Calculated properties

We ran PBEsol on monoclinic ordered Ba0.5Ca0.5YO4 (Cm, monoclinic) and found that its volume is 14.5 Å^3/atom.
We ran MACE-MPA-0 (machine-learned potential) on tetragonal TaSbRh6 (P4/mmm, tetragonal) (uniaxial strain ε = -2.4% along [110]) and found that its volume is 14.9 Å^3/atom.
When orthorhombic NaCuIn2Se4 (sodium copper indium selenide) (Fmm2, orthorhombic) is calculated with r²SCAN, the volume is 27.2 Å^3/atom.
When orthorhombic Br3F (Cmc21, orthorhombic) (P = 2 GPa) is calculated with GLLB-SC, the me* is 0.68 m_e.
When orthorhombic ZnCu2GeSTe3 (Amm2, orthorhombic) is calculated with r²SCAN, the density of states within about 0.4 eV of the Fermi energy is 0.326 states/eV per atom.
We ran r2SCAN+D3(BJ) on W2SnS6 (P3m1) (-1% biaxial strain in the (0001) plane) and found that its volume is 19.1 Å^3/atom.
When Ge3Si3C4 (Imm2) is calculated with r²SCAN, the spectral reflectance at 589 nm is 18.58 %, the real refractive index (589 nm) is 2.452, the k (589 nm) is 0.360, the real refractive index (193 nm) is 2.891 and the k (193 nm) is 2.648.
We ran PBEsol+DMFT on tetragonal intermetallic Rh5Mn (P4/mmm, tetragonal) and found that its largest paramagnetic-state d-shell local moment at long times is 2.552 μB and its max. d-shell μ_inst is 3.054 μB.